Computed values

compound & symmetry & case & functional & remark & result \\
\hline
α-Al2O3(0001), hydroxylated, 15.3 bridging OH groups/nm² & - & reaction O-H* + Hf(MeCp)2Me(OMe) → O-Hf(MeCp)2(OMe)* + CH4 (first ligand exchange), 1.37 nm² slab cell & ωB97M-V//r²SCAN+rVV10 & not checked against measurements & ΔE_ads before reaction (negative if bound) -1.07 eV; net reaction energy including product desorption, from separated reactants to separated products -1.26 eV; E(separated products, best site found) − E(separated reactants) -2.02 eV; ΔE_rxn from the separated reactants to the adsorbed products, prior to desorption -1.52 eV; desorption energy of the gaseous product 0.26 eV \\
In-Ga-O in the amorphous phase (In:Ga at. ratio 3:1) & - & Ga atom (bonded to 4 O; 2.20 Å from the defect) at an O vacancy holding two H (charge +2; as one H on metal and a hydroxyl; the missing O was bonded to 1 In and 2 Ga; nearest metals Ga at 1.7 Å, Ga at 2.2 Å, In at 2.4 Å, In at 3.2 Å and Ga at 3.4 Å) & r2SCAN meta-GGA & not checked against measurements; a learned potential made the glass; includes a lasting rearrangement of the glass; without the cell's charged background, about 0.2 eV higher per unit of positive charge; with the core hole its sign may differ & initial-state Ga 1s core-level binding energy shift relative to the Ga average in the defect-free film 0.54 eV; initial-state Ga 1s core-level binding energy shift relative to the same atom in the defect-free structure 0.22 eV \\
O vacancy holding one H in amorphous In-Ga oxide (In:Ga = 1:5) & - & site-averaged & DD-PBE0 & a learned potential made the glass; not checked against measurements; some of its traps are shallow in r2SCAN, and may ionise in a larger cell & (+/-) defect level below the bottom of the conduction band 0.13 eV; (+1/-1) charge transition level below the conduction band minimum, after any downhill hop in each charge state 0.03 eV \\
NiAl (nickel monoaluminide) & Pm-3m, cubic & bound Br–vacancy pair, with the vacancy on the Ni site,, Br coordinated by 8 Al and 6 Ni, vacancy formation energy included, Br from HBr releasing H2, removed Ni referenced to elemental Ni & r²SCAN+rVV10 on rescaled r²SCAN geometries & not checked against measurements & solution energy without ZPE correction 5.37 eV; ZPE-corrected solution energy (ZPE from r2SCAN) 5.37 eV \\
InMe3 adsorbed on chlorinated rutile TiO2(110), with 2.6 terminal Cl and 2.6 bridging Cl per nm² & - & not dissociated, surface concentration 0.87E14 cm-2 & rev-vdW-DF2//r²SCAN+rVV10 & not checked against measurements; partly dissociated, with a bond stretched by over 18%; depends on the slab's thickness; at best metastable, as a reacted form is lower in r2SCAN+rVV10 & adsorption energy (negative if bound) -1.08 eV \\
Σ51 (1 1 10)[1-10] symmetric tilt grain boundary in bcc W & - & - & PBEsol + Landauer transport & the same calculation in r2SCAN missed its lab check & areal resistance 0.901 fΩ m²; mean reflection coefficient for electrons 46.5 %; Landauer conductance per unit area 0.5160 ×10¹⁵ S/m² \\
gaseous InO2 & - & name: indium dioxide & B2GP-PLYP-D3(BJ)//ωB97X-D3(BJ) & not checked against measurements; a ground state's spin is unsure & adiabatic ionization potential 9.75 eV \\
OH-terminated m-HfO2(001) (7.6 bridging OH nm⁻²) & - & surface O atom (bonded to H and 2 Hf, and to Sn of the adsorbate; 0.1 Å above the adsorbate-free surface's top heavy atom) beside the adsorbed product of the step O-H* + Sn(NMe2)4 → O-Sn(NMe2)3* + HNMe2, surface concentration Γ = 0.95 nm⁻² & HSE06 ΔSCF on r²SCAN+rVV10 geometries & its lab check passed, but had no case like this; the product may have lower forms & O 1s XPS peak position on a binding-energy scale zeroed at the adsorbate-free surface's vacuum level and calibrated with one measured line 537.15 eV; ΔBE(O 1s) vs. the substrate peak 1.83 eV \\